compound & space group & system & method & remark & average electron effective mass [m₀] \\
\hline
CS$_{2}$ & P4$_{2}$/mnm, No. 136 & - & optPBE-vdW & doubtful & 1.64 \\
CH$_{3}$N$_{3}$O$_{2}$S & P$\bar{1}$, No. 2 & +2% [001] uniaxial strain & r2SCAN+rVV10 & - & 5.05 \\
Cs3SbF6 & R3 & on the lattice of Rb3SbF6 & HSE06 & - & 1.19 \\
ordered CuIn$_{0.5}$Al$_{0.5}$SSe & P1, No. 1 & 4.5 GPa & HSE06 & - & 0.18 \\
Ba$_{3}$ZnAs$_{2}$O & P4/mmm, No. 123 & - & mTASK & - & 0.64 \\
ordered Si$_{1.5}$Ge$_{0.5}$C & Cmc2$_{1}$, No. 36 & +1% [100] uniaxial strain & HSE06 & - & 0.29 \\
Y$_{2}$LuScS$_{6}$ & C2/m, No. 12 & - & PBEsol & - & 0.58 \\
C$_{2}$H$_{6}$Hg & P2$_{1}$/c, No. 14 & - & r2SCAN+D3(BJ)-ATM+SOC & - & 0.90 \\
Sr$_{2}$GeO$_{2}$S$_{2}$ & C2/m, No. 12 & - & PBEsol & doubtful & 0.66 \\
orthorhombic KCNS & - & uniaxial strain ∥ [100]: +3%, transverse dimensions constant & SCAN & doubtful & 0.88 \\
TlGaF$_{6}$ & R$\bar{3}$, No. 148 & biaxially strained by -1.5% in the (0001) plane & TASK & - & 0.70 \\
Cu$_{2}$HPSe$_{4}$ & P1, No. 1 & - & PBEsol & - & 0.12 \\
HfCl4 & P2/c & +1% biaxial strain in the (001) plane & rev-vdW-DF2 & - & 2.57 \\
Pb5GeO8 & P-1 & +1% biaxial strain in the (001) plane & rev-vdW-DF2 & - & 1.50 \\
Ag3ClI2 & Imm2 & - & r2SCAN & - & 0.23 \\
BaScAlO$_{4}$ & Imma, No. 74 & - & r2SCAN & - & 0.71 \\